DFT results

DFT-r2SCAN run on Ni2Si (Pnma), Re migration by the interstitial mechanism, axes b < a < c (remark: not checked against measurements; the whole cell distorts, so it may depend on the cell's size) finished: energy barrier for migration parallel to [010] = 2.07 eV, migration barrier in all three dimensions = 2.16 eV, solution energy at the highest saddle point, relative to bulk Re = 6.08 eV
DFT-r2SCAN run on AuAl2 (Fm-3m), zinc diffusion by exchange with a vacancy, occupying the Al lattice site, associated with a missing Al atom (remark: not checked against measurements; activation energies built on it missed their lab check) finished: migration barrier in all three dimensions = 1.11 eV, highest transition-state energy among the impurity hops, referenced to the ground-state impurity–vacancy complex = 0.82 eV
RPBE on r2SCAN geometries run on NiSi2 (Fm-3m), indium diffusion by exchange with a vacancy, occupying the Si lattice site, associated with a missing Si atom (remark: not checked against measurements; an upper bound; activation energies built on it missed their lab check) finished: migration barrier in all three dimensions = 1.21 eV, highest transition-state energy among the impurity hops, referenced to the ground-state impurity–vacancy complex = 0.41 eV
PBEsol on r2SCAN geometries run on Ta4N3 (I4/mmm), diffusion of interstitial platinum, ordered-vacancy NaCl-type structure (remark: not checked against measurements; a lower path may be missing) finished: migration barrier within the (001) plane = 4.30 eV, upper bound on the barrier to 3D long-range migration, Em = 4.71 eV, solution energy at the highest saddle point, relative to bulk Pt = 8.85 eV
DFT-PBEsol run on interstitial Cu atom diffusing along the (0001) twin boundary of WC-prototype TaN (remark: not checked against measurements) finished: migration activation energy Ea,m parallel to [11-20] = 4.11 eV, migration activation energy Ea,m parallel to [-1100] = 4.11 eV
DFT-r2SCAN run on ZrB2 (P6/mmm), diffusion of interstitial chromium (remark: not checked against measurements) finished: migration barrier in all three dimensions = 1.53 eV, relative energy of the true interstitial configuration, referenced to the most stable configuration with the atom on a host site = 0.52 eV, migration barrier for purely interstitial diffusion, without occupying a host lattice site = 1.02 eV
RPBE run on vacancy-mediated diffusion of substitutional Ge paired with a vacancy on the Ni sublattice along the Σ3 (111)[1-10] symmetric tilt boundary of CsCl-type NiAl (remark: not checked against measurements; a path might leave an antisite behind; a lower path may exist) finished: migration activation energy Ea,m parallel to [1-10] = 2.11 eV, migration activation energy Ea,m parallel to [11-2] = 2.11 eV, lowest activation energy for migration along the boundary minus that in the bulk = -0.34 eV, migration barrier in the easiest direction minus the bulk's, plus the segregation energy = -1.60 eV
RPBE on r2SCAN geometries run on Ti3SiC2 (P6_3/mmc), diffusion of interstitial platinum (remark: not checked against measurements) finished: migration barrier within the (001) plane = 0.19 eV, solution energy at the highest saddle point, relative to bulk Pt = 0.22 eV
DFT-r2SCAN run on diffusion of the interstitial H along the Σ5 (001) twist grain boundary in diamond-cubic Si, charge state -1 (remark: not checked against measurements; no finite-size charge correction; a filled level lies in the conduction band, so the defect's own charge may not be the cell's) finished: migration activation energy Ea,m parallel to [-130] = 1.16 eV, lowest activation energy for migration along the boundary minus that in the bulk = 0.39 eV
DFT-PBEsol run on adatom of silicon on the Si-terminated (112) facet of the C11b phase of MoSi2, lowest-energy surface reconstruction found within the (1×1) cell (remark: the same calculation in r2SCAN missed its lab check on pure metals' adatoms; may depend on the cell's size; this form of the face wouldn't be stable in equilibrium) finished: migration barrier perpendicular to [11-1] = 0.72 eV
DFT-r2SCAN run on diffusion of the pair of substitutional Ni and a vacancy on Si sites in bulk C54 TiSi2 (remark: not checked against measurements) finished: diffusion barrier = 0.85 eV
RPBE on r2SCAN geometries run on Pd2Si (P-62m), diffusion of interstitial iridium (remark: not checked against measurements; the whole cell distorts, so it may depend on the cell's size) finished: migration barrier within the (001) plane = 2.12 eV, migration barrier in all three dimensions = 2.77 eV, solution energy at the highest saddle point, relative to bulk Ir = 2.57 eV, migration barrier for purely interstitial diffusion, without occupying a host lattice site = 2.70 eV
RPBE run on diffusion of the pair of substitutional Si and a vacancy on Al sites along the Σ5 (310)[001] symmetric tilt grain boundary in CsCl-type RhAl (remark: not checked against measurements) finished: migration activation energy Ea,m parallel to [001] = 1.21 eV, migration activation energy Ea,m parallel to [1-30] = 3.20 eV, lowest activation energy for migration along the boundary minus that in the bulk = -0.86 eV, migration barrier in the easiest direction minus the bulk's, plus the segregation energy = -1.47 eV
PBEsol on r2SCAN geometries run on Mo3Si (Pm-3n), nickel diffusion by exchange with a vacancy, occupying the Mo lattice site, associated with a missing Mo atom (remark: not checked against measurements; an upper bound; activation energies built on it missed their lab check) finished: migration barrier in all three dimensions = 2.07 eV, highest transition-state energy among the impurity hops, referenced to the ground-state impurity–vacancy complex = 1.01 eV
optB86b-vdW on r2SCAN geometries run on HfC (Fm-3m), Al migration by the vacancy mechanism, on Hf's site, paired with a vacancy of Hf (remark: not checked against measurements; a lower path may be missing; activation energies built on it missed their lab check) finished: migration barrier in all three dimensions = 4.89 eV, highest transition-state energy among the impurity hops, referenced to the ground-state impurity–vacancy complex = 3.38 eV
PBEsol on r2SCAN geometries run on Ti2CN (I4_1/amd), vanadium diffusion by exchange with a vacancy, ordered compound, not a random alloy, X_Ti–V_Ti pair (X = migrating atom) (remark: not checked against measurements; activation energies built on it missed their lab check) finished: migration barrier in all three dimensions = 4.45 eV, highest transition-state energy among the impurity hops, referenced to the ground-state impurity–vacancy complex = 4.45 eV
DFT-r2SCAN run on VN (P-6m2), La migration by the vacancy mechanism, on V's site, paired with a vacancy of V (remark: not checked against measurements; a structure wasn't relaxed in its final electronic state; activation energies built on it missed their lab check) finished: migration barrier within the (001) plane = 3.44 eV, upper bound on the barrier to 3D long-range migration, Em = 3.95 eV, highest transition-state energy among the impurity hops, referenced to the ground-state impurity–vacancy complex = 0.93 eV
DFT-r2SCAN run on WN (Pm-3m), diffusion of interstitial germanium (remark: not checked against measurements) finished: migration barrier in all three dimensions = 5.23 eV, solution energy at the highest saddle point, relative to bulk Ge = 7.84 eV
DFT-r2SCAN run on Ru2Al3 (I4/mmm), titanium diffusion by exchange with a vacancy, occupying the Ru lattice site, associated with a missing Ru atom (remark: not checked against measurements; a structure wasn't relaxed in its final electronic state; an upper bound; activation energies built on it missed their lab check) finished: migration barrier within the (001) plane = 3.13 eV, upper bound on the barrier to 3D long-range migration, Em = 8.08 eV, highest transition-state energy among the impurity hops, referenced to the ground-state impurity–vacancy complex = 1.88 eV
DFT-r2SCAN run on Ti5Si3 (P6_3/mcm), germanium diffusion by exchange with a vacancy, initial configuration Ge on Ti site plus V(Ti), ground-state pair has Ge shifted to the Si site (remark: not checked against measurements; an upper bound; activation energies built on it missed their lab check) finished: energy barrier for migration parallel to [001] = 2.45 eV, upper bound on the barrier to 3D long-range migration, Em = 2.70 eV
DFT-r2SCAN run on diffusion of the pair of substitutional Sb and a vacancy on Si sites along the coincidence interface of C54 TiSi2(001) with Si-terminated 3C-SiC(111), lattice-matched with 3:7 surface cells at a relative rotation of 10.7°, SiC lattice strained 1.6% and 1%, lattice parameters ordered a < b < c (remark: this method missed its lab check; an idealized interface) finished: migration activation energy Ea,m parallel to [110] = 1.91 eV, Em (in-plane, ⊥ [110]) = 1.91 eV, lowest activation energy for migration along the boundary minus that in the bulk = 1.02 eV, migration barrier in the easiest direction minus the bulk's, plus the segregation energy = -1.06 eV
DFT-r2SCAN run on diffusion of the pair of substitutional Mg and a vacancy on Si sites along the (110) twin boundary in MnP-type NiSi (remark: not checked against measurements) finished: migration activation energy Ea,m parallel to [001] = 1.90 eV, migration activation energy Ea,m parallel to [1-10] = 1.90 eV, lowest activation energy for migration along the boundary minus that in the bulk = 0.56 eV, migration barrier in the easiest direction minus the bulk's, plus the segregation energy = -0.63 eV
RPBE run on diffusion of the pair of substitutional Ru and a vacancy on Al sites along the Σ3 (112)[1-10] symmetric tilt grain boundary in L12 Al3Sc (remark: not checked against measurements) finished: migration activation energy Ea,m parallel to [1-10] = 1.35 eV, migration activation energy Ea,m parallel to [11-1] = 1.57 eV, lowest activation energy for migration along the boundary minus that in the bulk = -0.48 eV, migration barrier in the easiest direction minus the bulk's, plus the segregation energy = -0.81 eV
RPBE on r2SCAN geometries run on TiB2 (P6/mmm), magnesium diffusion by exchange with a vacancy, occupying the Ti lattice site, associated with a missing Ti atom (remark: not checked against measurements; activation energies built on it missed their lab check) finished: migration barrier within the (001) plane = 5.39 eV, upper bound on the barrier to 3D long-range migration, Em = 8.23 eV, highest transition-state energy among the impurity hops, referenced to the ground-state impurity–vacancy complex = 2.60 eV